an isolated pair of neutral Br and Tc atoms, lowest electronic state found, the interaction energy over the bare nuclei's repulsion by scalar-relativistic r2SCAN (remark: not checked against measurements) → φ(r = 0.3 Å) 0.130, φ(r = 0.35 Å) 0.101, φ(r = 0.4 Å) 0.0808, φ(r = 0.45 Å) 0.0660, φ(r = 0.5 Å) 0.0524, φ(r = 0.6 Å) 0.0337
Ni–Xe pair (neutral atoms, isolated), lowest electronic state found, the interaction energy over the bare nuclei's repulsion by scalar-relativistic r2SCAN (remark: not checked against measurements) → φ(r = 0.3 Å) 0.127, φ(r = 0.35 Å) 0.0995, φ(r = 0.4 Å) 0.0799, φ(r = 0.45 Å) 0.0639, φ(r = 0.5 Å) 0.0506, φ(r = 0.6 Å) 0.0330